crystal  space group  case  functional  remark  E_surf [J/m2]
monoclinic BaO10Si2SrTi2  Pc  (110) slab  DFT-r2SCAN  perhaps lowered by a distortion  0.83
tetragonal AgBi2O6  P4_2/mnm  (101) slab  DFT-PBEsol  -  0.60
monoclinic FN3O2S  Cc  (20-1) slab  r2SCAN+rVV10  may be polar  0.29
Ca3Pd12Ag  Im-3m  (211) surface  DFT-r2SCAN  -  1.32
rhombohedral Fe3GeSn  R-3m  (10-11) slab  DFT-r2SCAN  -  1.21
OsSi2P4  Pc  (010) surface  DFT-r2SCAN  -  1.59
monoclinic InLaPb5  Cm  (112) slab  DFT-r2SCAN  -  0.46
tetragonal GaTaZn2  I4/mmm  (001) slab  DFT-r2SCAN  -  1.57
NiAl6TiO12  P-1  (010) surface  DFT-r2SCAN  -  1.66
trigonal ordered Mg0.8Cd0.2Te  P3m1  (11-20) slab  r2SCAN+rVV10  -  0.42
CuHg2AlTe4  Pmn21  (230) surface  r2SCAN+rVV10  -  0.32
orthorhombic Hf2Sb  Pnnm  (110) slab  DFT-r2SCAN  -  1.58
orthorhombic CF6O2Te  Cmmm  (011) slab  r2SCAN+rVV10  -  0.12
orthorhombic CTa2  Cmce  (001) slab  DFT-r2SCAN  -  2.89
trigonal Ba4Cu3Te3  P-3m1  (01-11) slab  DFT-r2SCAN  -  0.58
Ti3C  P-3m1  (10-13) surface  DFT-PBEsol  -  2.22
monoclinic Ba2F2Hg2LiRbS2Se2  C2/m  (010) slab  r2SCAN+rVV10  -  0.37
AgAuSe  C2/m  (110) surface  DFT-r2SCAN  -  0.37
AlSi2C2N  Cmc21  (100) surface  r2SCAN+rVV10  -  2.56
cubic Al12O24SnSr8  Pm-3m  (211) slab  DFT-r2SCAN  -  1.07
triclinic Ba7HgO28Sr6  P-1  (011) slab  DFT-r2SCAN  may be polar  0.57
cubic ScTe2  Pa-3  (201) slab  r2SCAN+rVV10  perhaps lowered by a distortion  0.30
orthorhombic AlHg2Pd2  Cmmm  (170) slab  DFT-r2SCAN  -  0.85
AcAu2  P6/mmm  (10-12) surface  r2SCAN+rVV10  -  1.11
BaSi3O7  Ama2  (110) surface  DFT-r2SCAN  -  1.74
orthorhombic Ga2InN3  Cmc2_1  (100) slab  DFT-r2SCAN  -  1.75
tetragonal B3Re4V  I4/mcm  (213) slab  DFT-r2SCAN  -  2.70
rhombohedral Ba3O9Rh2  R-3c  (01-12) slab  DFT-r2SCAN  -  0.51
cubic PtSbTl  F-43m  (100) slab  r2SCAN+rVV10  -  0.63
Cs2AgAsTe4  Fddd  (012) surface  r2SCAN+rVV10  perhaps lowered by a distortion  0.23
monoclinic AlPt8  C2/m  (31-2) slab  DFT-r2SCAN  -  1.69
LiPb3SiS4Br3  P63  (10-10) surface, another cut  DFT-r2SCAN  -  0.20